Computed values

| Crystal | Space group | System | Theory | Remark | Result |
|---|---|---|---|---|---|
| tetragonal Hf2ZrNi | P4/mmm, no. 123 | tantalum atom occupying a hafnium lattice site, site fraction 1/16 | r2SCAN meta-GGA | - | density of states N(E) averaged over approximately E_F ± 0.4 eV 0.917 states/eV per atom |
| VCo3Ni3 | P63/m | - | r2SCAN+rVV10 | doubtful | density of states N(E) averaged over approximately E_F ± 0.4 eV 0.740 states/eV per atom; spin polarization P close to the Fermi level -27.92 %; highest spin magnetic moment among all atomic sites 1.873 μB |